With r2SCAN meta-GGA, we obtain for HfIrPtZn (space group I-4m2) a formation energy of -0.90 eV/atom.